* Sc$_4$S$_2$TeSeH$_4$ in C2/m: PBEsol minimum optical phonon frequency ω$_{min}$ at the Γ point (imaginary modes negative) 117.5 cm-1